Within HSE06 with spin-orbit coupling where it matters, over all directions, strontium calcium oxide (SrCa2O3) (P-3m1) is found to have a mean electron effective mass of 0.55 m_e.